When Al4O8Si (space group C2/m) is calculated with DFT-r2SCAN, the ρ is 3.55 g/cc, the energy above the convex hull of competing phases is 61 meV per atom and the cohesive energy Ec is 6.40 eV per atom. When Al4O8Si (2:1 mullite, Pbam) is measured, the density is 3.125 g/cm³ (298 K, X-ray diffraction).
When a (110)-oriented Lu2O5Ti surface (space group Cmcm) is calculated with DFT-r2SCAN, the IP is 5.80 eV.
We ran DFT-r2SCAN on MnNi2 (space group Immm) and found that its volume per atom is 11.4 Å3/atom.
When Zn3Al2Te6 (space group C2) (temperature: 900, bands: hse06, carriers: electrons, doping: 19) is calculated with phonons at Γ and the response to a field (r²SCAN+rVV10), the static permittivity entered in the AMSET transport calculation is 10.0 and the effective polar phonon frequency in energy units is 26 meV.
We ran DFT-r2SCAN on Li2Ni5Si (space group Pbam) and found that its ħω_p (r²SCAN) is 3.08 eV, its ρ(300 K) for 8 nm × 8 nm wire from r2SCAN is 29.8 μΩ cm, its r2SCAN electron-phonon resistivity at 77 K in the Ziman approximation is 2.90 μΩ cm, its τ_Drude (300 K, r2SCAN) is 23.6 fs, its r2SCAN relative temperature coefficient of the electron-phonon resistivity, d(ln ρ)/dT, at 300 K is 0.377 % per K and its resistivity anisotropy ρ_max/ρ_min is 1.82.
When Y4ZnSe3 (space group I4/mmm) is calculated with r²SCAN, for the best-conducting or the mean polarisation (remark: above a zero of ε1 at 0.73 eV that is too damped to count), the energy of the first plasmon for the polarisation of highest conductivity or averaged over polarisations is 12.07 eV.
When the (041) surface of CsSmCdSe3 (space group Cmcm) is calculated with r²SCAN+rVV10, the surface formation energy is 0.48 J/m2.
We ran HSE06 with spin-orbit coupling where it matters, over all directions on 3R-CuInO2 and found that its average electron effective mass is 0.47 m_e.
We ran DFT-HSE06 on Cd2SeTe2Zn (space group P3m1) and found that its calculated minimum vertical gap between the valence and conduction bands is 1.33 eV.
When CNZr2 (space group R-3m) is calculated with DFT-r2SCAN, the volume per atom is 12.6 Å3/atom.
We ran DFT-r2SCAN on LuO3Sc (space group P63cm) and found that its magnetic moment per atom is 0.00 μB per atom.
We ran DFT-r2SCAN on BCu3Se4 (space group I-42m) and found that its bulk modulus B0 is 85 GPa.